Calculated properties

At the r²SCAN with semicore states level, an In atom (bonded to 6 O at 2.09 to 2.28 Å) in amorphous mixed oxide of indium, gallium and zinc in the atomic proportions 3:2:1 (defect-free, quenched sample 3) (remark: such values missed their lab check, which had only other elements; a learned potential made the glass; the sign means little, as η is near 1) shows a quadrupole coupling constant C_Q of ¹¹⁵In of 107 MHz.
According to r²SCAN+rVV10, a w-ZnO(0001) capacitor (Ni(111) electrodes, shorted, V = 0) (8 cation planes thick, fcc Ni strained to fit the film, abrupt single-domain model, planes counted from the interface that the polarization points away from) (remark: not checked against measurements) has an out-of-plane polar off-centering of cations relative to anions in cation plane 7 of 0.64 Å and an out-of-plane polar off-centering of cations relative to anions in cation plane 8 of 0.72 Å.
According to HSE06 on r²SCAN geometries, an O atom (bonded to 4 In; 3.80 Å from the defect) at an O vacancy with one H 4.1 Å away (charge +1; as H on metal; the missing O was bonded to 4 In; the metals nearest to the vacant site are In at 2.2 Å, In at 2.3 Å, In at 2.5 Å, In at 2.7 Å and Zn at 2.9 Å) in amorphous In-Zn mixed oxide with a molar In-to-Zn ratio of 5:1 (remark: such values missed their lab check; a learned potential made the glass) has a nuclear quadrupole coupling constant C_Q of ¹⁷O of -2.54 MHz.
At the r2SCAN level, a Ga vacancy in the interface region of an Al₂O₃ overlayer on Ga-terminated GaAs(001) (9.0 Å into the GaAs from interface 2, the lower cation-terminated (001) face of GaAs against Al2O3, at a site bonded to 4 As) (remark: one site in one model; the same calculation in HSE06 missed its lab check) shows a defect transition level (-2/-3) above E_V of GaAs of 0.57 eV.